First-principles data

According to PET-MAD-S 1.6 (machine-learned potential), TiTaAl6 (Cmmm) has a bulk modulus B_0 of 112 GPa.
At the bond-order (force field) level, tetragonal Cd3SeTe2 (#119) (uniaxial strain ∥ [100]: -3.6%) shows a mean atomic volume of 31.3 Å³/atom.
At the optB88-vdW level, Hf2SiGe (C2/m) shows a mean density of states in a window of roughly ±0.2 eV centred on E_F of 0.406 states/eV per atom and an average Fermi velocity of 5.065 10⁵ m/s.
According to PET-MAD-S 1.6 (machine-learned potential), orthorhombic Zn2CaPSb (#47) has a mean atomic volume of 22.7 Å³/atom.
According to DFT (PBEsol), B1 neodymium monosulfide (uniaxial strain ∥ [001]: +2.4%) has a mean density of states in a window of roughly ±0.2 eV centred on E_F of 1.746 states/eV per atom, an average Fermi velocity of 1.481 10⁵ m/s, a spin polarisation in the vicinity of the Fermi level of 85.88 % and a largest on-site spin moment of 3.724 μ_B.
At the DFT (PBEsol) level, defect chalcopyrite ZnGa2S4 (I-4) (+0.5% uniaxial strain along [100]) shows a conduction-band effective mass of 0.22 m_e.
According to optB86b-vdW, orthorhombic Fe2Sr3O5 (#71) (+1% isotropic strain within the (001) plane) has a calculated band gap E_g of 0.00 eV.
At the DFT (PBEsol) level, TaNb4C5 (P-6m2) shows a formation enthalpy of -0.22 eV/atom.
At the DFT (PBEsol) level, monoclinic PtTi3Si4 (#6) (+3% biaxial strain in (001), no Poisson relaxation) shows an average distance from each atom to its closest neighbor of 2.523 angstrom, a shortest Pt nearest-neighbour distance of 2.480 angstrom and a d_max from Pt to its first coordination shell of 2.792 angstrom.
At the MACE-MPA-0 (machine-learned potential) level, orthorhombic yttrium orthochromite (-1% isotropic strain within the (001) plane) (remark: not the ground state) shows a mean atomic volume of 11.3 Å³/atom.
According to PET-OMAD-S (machine-learned potential), cubic gallium monosulfide (GaS) (#216) (remark: doubtful: it includes the strain energy of another functional's geometry) has a relative energy vs. the P-6m2 polymorph of 486.1 meV atom⁻¹.
At the optB88-vdW level, trigonal TiTeSe (#156) (same cell size and shape as PdTeSe) shows an average Fermi velocity of 2.006 10⁵ m/s.
At the DFT-LDA level, AlB6N7 (Fmm2) shows a calculated band gap E_g of 3.08 eV.
At the DFT (PBEsol) level, alpha-strontium manganese trioxide (#194) (uniaxial strain ∥ [1-100]: +1.6%) (remark: not the ground state) shows a largest on-site spin moment of 2.641 μ_B, a strain energy per atom of 1.784 meV atom⁻¹ and a uniaxial stress σ (positive in tension) of 3.172 GPa. Experiment gives unstrained SrMnO3 (cubic, Pm-3m) an ordered moment of 2.6 μB (for Mn, 77 K).
According to DFT (PBEsol), monoclinic PtSnTe4 (#10) (uniaxial strain ∥ [010]: +2.4%) has a mean density of states in a window of roughly ±0.2 eV centred on E_F of 0.378 states/eV per atom, a strain energy per atom of 3.617 meV atom⁻¹ and a uniaxial stress σ (positive in tension) of 1.818 GPa.
At the DFT (PBEsol) level, rhombohedral perovskite mercury titanate (#167) (uniaxial strain ∥ [1-100]: -2%) shows a strain averaged over the two transverse directions of 0.715 %.